NaNiInF6 (P-31c) was studied in r²SCAN+U (remark: the magnetic order is undecided), where its net spin moment equals 0.22 μB per atom.
Within DFT (r2SCAN), La2HgZrO6 (Pnnm) is found to have an E_f of -3.04 eV atom⁻¹.
BaPdZnAs2 (I4/mmm) was studied in DFT (PBE), where its E_f equals -0.71 eV atom⁻¹.
Within diffusion Monte Carlo on cohesion (with LDA's fixed nodes, against r²SCAN), Li3Sc(BO3)2 (P21/c) is found to have a cohesive energy correction ΔE_coh from diffusion quantum Monte Carlo of -0.01 eV atom⁻¹.